DFT results

formula & symmetry & system & method & remark & surface energy γ [J/m²] \\
\hline
Cu3SbSe4(100) surface & I-42m & 14.3 Å film & MACE-MPA-0 (machine-learned potential) & - & 0.5 \\
FeMnO2(001) surface & I41/amd & 8.9 Å film & PET-OMat-S (machine-learned potential) & - & 0.7 \\
ordered W0.5Mo0.5N(11-20) surface & P3m1 & 4.4 Å film & PET-OMAD-S (machine-learned potential) & - & 1.6 \\
WZrSi2 & Pmc21 & (010) surface, 14.9 Å film & optB88-vdW & doubtful: it includes the strain energy of another functional's geometry & 1.9 \\